First-principles data

## In2P2Sr [P63/mmc], +1.5% uniaxial strain along [0001]
PBE results
hole effective mass mh* harmonically averaged over directions: 0.106 m0

## O6SnSr2Zr [Amm2], at 8 GPa
PBE results
remark: doubtful
hole effective mass mh* harmonically averaged over directions: 1.305 m0

## ordered Ge0.25Si0.75O2 [C2/m], +1.5% biaxial strain in the (100) plane
LDA results
hole effective mass mh* harmonically averaged over directions: 1.281 m0

## Al2LaO6Sc [Fm-3m]
PBEsol results
hole effective mass mh* harmonically averaged over directions: 0.694 m0
isotropic shear modulus μ (Hill approximation): 140.6 GPa
isotropic Young's modulus in the Voigt–Reuss–Hill (VRH) scheme: 345.6 GPa
elastic modulus C11: 386.2 GPa
elastic modulus C12: 125.3 GPa

## ordered ZnSe0.5Te0.5 [P3m1]
PBEsol+D3 results
hole effective mass mh* harmonically averaged over directions: 0.224 m0
isotropic shear modulus μ (Hill approximation): 21.40 GPa
isotropic Young's modulus in the Voigt–Reuss–Hill (VRH) scheme: 57.15 GPa
elastic modulus C11: 87.17 GPa
elastic modulus C12: 46.09 GPa

## ordered NaBr0.75Cl0.25 [Pm-3m], on the lattice of Ag4Br3Cl
revPBE results
hole effective mass mh* harmonically averaged over directions: 1.059 m0

## MgZnO2 [P3m1], +1.6% biaxial strain in the (0001) plane
PBE results
hole effective mass mh* harmonically averaged over directions: 1.009 m0
energy relative to the unstrained structure: 3.736 meV per atom
mean in-plane stress σ∥ (positive = tensile): 3.011 GPa

## ordered Cd0.2Zn0.8S [R3m], +2% uniaxial strain along [0001]
PBEsol results
hole effective mass mh* harmonically averaged over directions: 0.510 m0
energy relative to the unstrained structure: 2.724 meV per atom
uniaxial stress (tension positive): 2.303 GPa

## AsGa3P2 [P3m1], +4.5% shear strain between [11-20] and [0001]
PBE+D3(BJ) results
hole effective mass mh* harmonically averaged over directions: 0.181 m0

## Ga4O8Si [C2/m]
PBEsol results
hole effective mass mh* harmonically averaged over directions: 3.382 m0

## ordered In0.5Al0.5YN2 [P3m1], -1% biaxial strain in the (0001) plane
PBEsol results
hole effective mass mh* harmonically averaged over directions: 0.445 m0
energy relative to the unstrained structure: 1.593 meV per atom
mean in-plane stress σ∥ (positive = tensile): -1.609 GPa

## ordered In0.5Al0.5Se [Cm], -1% uniaxial strain along [100]
PBE+D3(BJ) results
hole effective mass mh* harmonically averaged over directions: 0.342 m0
energy relative to the unstrained structure: 0.480 meV per atom
uniaxial stress (tension positive): -0.621 GPa